compound & system & theory & remark & Fermi contact coupling A$_{iso}$ of ¹⁷O [MHz] & smallest-magnitude principal component of the oxygen-17 hyperfine interaction [MHz] & principal value of A(¹⁷O) with the second-largest magnitude [MHz] & largest-magnitude ¹⁷O A-tensor principal component [MHz] \\
\hline
low-density a-InGaZnO$_4$ (ρ = 5.53 g/cm³) & O atom (neighbours Zn at 1.97 Å (which has 4 O), In at 2.02 Å (5 O), In at 2.11 Å (5 O); H at 1.98 Å; 1.98 Å from the defect) with the most spin in its sphere at interstitial H (charge 0; as H on metal; nearest metals In at 2.1 Å, In at 2.7 Å, In at 2.8 Å, Zn at 3.0 Å and In at 3.4 Å) & r²SCAN & a learned potential made the glass; this form is never the stable one in HSE06 & -68.0 & -17.0 & -17.0 & -170 \\